Calculated properties

O at the asymmetric 77° grain boundary (9 -5 -4 -3)/(-3 8 -5 -7) in hcp Ru, lowest arrangement found, 2.17 solute atoms per nm²
functional: PBEsol + Landauer transport
remark: the same calculation in r2SCAN missed its lab check on pure metals' clean boundaries; the solute changed the boundary's structure
increase in resistance-area product over the clean boundary: 0.073 fΩ m²
ASR (area-specific resistance): 0.780 fΩ m²
average reflection probability R for electrons incident from the (9 -5 -4 -3) grain: 53.5 %
average reflection probability R for electrons incident from the (-3 8 -5 -7) grain: 57.0 %
areal Landauer conductance: 0.7089 ×10¹⁵ S/m²

Ti at the Σ13 (431) symmetric tilt boundary with a [-111] tilt axis in bcc molybdenum, substituting for Mo, 3.95 solute atoms per nm²
functional: PBEsol + Landauer transport
remark: the same calculation in r2SCAN missed its lab check on pure metals' clean boundaries; the solute hardly binds there; the solute's site lies off the boundary plane; may not be converged
increase in resistance-area product over the clean boundary: 0.029 fΩ m²
ASR (area-specific resistance): 0.799 fΩ m²
mean reflection coefficient for electrons: 49.5 %
areal Landauer conductance: 0.6189 ×10¹⁵ S/m²

Co at the Σ5 [001] symmetric tilt grain boundary with (210) boundary plane in fcc Cu, substituting for Cu, 7.0 solute atoms per nm²
functional: LDA + Landauer transport
remark: the same calculation in r2SCAN missed its lab check on pure metals' clean boundaries; the solute hardly binds there; the solute's site lies off the boundary plane; the functionals differ widely on the added resistance; what a magnetic solute adds depends strongly on the functional
increase in resistance-area product over the clean boundary: 0.422 fΩ m²
ASR (area-specific resistance): 0.560 fΩ m²
mean reflection coefficient for electrons: 39.4 %
areal Landauer conductance: 0.7037 ×10¹⁵ S/m²